LaZn5 in P6/mmm, -1.6% biaxial strain in the (0001) plane by SevenNet-0 (machine-learned potential) => energy relative to the unstrained cell 2.846 meV/atom, mean in-plane stress, positive in tension -1.569 GPa
HfNb2CN2 in No. 156, +6.75% shear strain between [1-100] and [0001] by MACE-MPA-0 (machine-learned potential) => energy relative to the unstrained cell 28.74 meV/atom, shear stress 12.21 GPa
CuNbO3 in R-3c, -3% uniaxial strain along [11-20] by SevenNet-l3i5 (machine-learned potential) => energy relative to the unstrained cell 4.185 meV/atom, uniaxial stress, positive in tension -3.854 GPa
Ba2CaWS6 in No. 87, -3% biaxial strain in the (001) plane by PBEsol => energy relative to the unstrained cell 14.75 meV/atom, mean in-plane stress, positive in tension -3.401 GPa
Zr2InB in No. 194, +3% shear strain between [11-20] and [1-100] by MACE-MPA-0 (machine-learned potential) => energy relative to the unstrained cell 1.869 meV/atom, shear stress 1.041 GPa
MgMn6Ga3As3 in No. 187, +0.8% biaxial strain in the (0001) plane by PET-OMat-S (machine-learned potential) => energy relative to the unstrained cell 1.648 meV/atom, mean in-plane stress, positive in tension 2.208 GPa
Ge3Si3N8 in No. 146, -1.5% biaxial strain in the (0001) plane by PBEsol => energy relative to the unstrained cell 8.046 meV/atom, mean in-plane stress, positive in tension -8.073 GPa
KNaI2 in No. 166, +1.5% biaxial strain in the (0001) plane by PET-MAD-S 1.6 (machine-learned potential) => energy relative to the unstrained cell 1.210 meV/atom, mean in-plane stress, positive in tension 0.339 GPa
Ca3Ag3SbPAs in No. 174, +0.5% biaxial strain in the (0001) plane by PBEsol => energy relative to the unstrained cell 0.363 meV/atom, mean in-plane stress, positive in tension 0.583 GPa
ilmenite-type ZnGeO3, +0.5% biaxial strain in the (10-10) plane by PBE => energy relative to the unstrained cell 0.332 meV/atom, mean in-plane stress, positive in tension 1.200 GPa
wurtzite GaP, -0.75% biaxial strain in the (0001) plane by GFN1-xTB (tight binding) => energy relative to the unstrained cell 1.297 meV/atom, mean in-plane stress, positive in tension -1.239 GPa
cubic Na3SbSe4, -1.2% biaxial strain in the (001) plane by PBE+D3(BJ) => energy relative to the unstrained cell 1.045 meV/atom, mean in-plane stress, positive in tension -0.517 GPa
zinc-blende ZnS, +3.6% shear strain between [001] and [110] by PBE+D4 => energy relative to the unstrained cell 4.171 meV/atom, shear stress 1.766 GPa
Si3Ge2Sn in P3m1, +1.2% biaxial strain in the (0001) plane by LDA => energy relative to the unstrained cell 3.511 meV/atom, mean in-plane stress, positive in tension 2.057 GPa
Li2CuSb in No. 216, +1% biaxial strain in the (001) plane by PBEsol => energy relative to the unstrained cell 0.597 meV/atom, mean in-plane stress, positive in tension 0.734 GPa
CdCl2 in No. 166, +2% uniaxial strain along [11-20] by PBE+D3(BJ) => energy relative to the unstrained cell 1.101 meV/atom, uniaxial stress, positive in tension 0.805 GPa
1T-SnSe2, +4.5% shear strain between [1-100] and [11-20] by LDA => energy relative to the unstrained cell 5.998 meV/atom, shear stress 1.741 GPa
Ca2In2O5 in No. 46, +1% biaxial strain in the (001) plane, other dimensions held by MACE-MPA-0 (machine-learned potential) => energy relative to the unstrained cell 2.155 meV/atom, mean in-plane stress, positive in tension 2.283 GPa
ideal beta-cristobalite SiO2, +2.4% uniaxial strain along [111], other dimensions held by Vashishta (force field) => energy relative to the unstrained cell 2.503 meV/atom, uniaxial stress, positive in tension 1.881 GPa
Pb4Se3Te in C2/m, +0.75% biaxial strain in the (100) plane by PET-MAD-S 1.6 (machine-learned potential) => energy relative to the unstrained cell 0.581 meV/atom, mean in-plane stress, positive in tension 0.385 GPa
SiGeC2 in No. 187, -2.25% biaxial strain in the (10-10) plane by GFN1-xTB (tight binding) => energy relative to the unstrained cell 9.342 meV/atom, mean in-plane stress, positive in tension -3.724 GPa
Sc3In2N5 in No. 139, +1.5% biaxial strain in the (001) plane by RPBE => energy relative to the unstrained cell 4.764 meV/atom, mean in-plane stress, positive in tension 4.095 GPa
RuCoSnAl in P4mm, +1% biaxial strain in the (001) plane by CHGNet 0.3.0 (machine-learned potential) => energy relative to the unstrained cell 0.930 meV/atom, mean in-plane stress, positive in tension 1.088 GPa
In3AlSb2As2 in No. 5, +1.6% biaxial strain in the (100) plane, other dimensions held by r2SCAN => energy relative to the unstrained cell 5.514 meV/atom, mean in-plane stress, positive in tension 1.787 GPa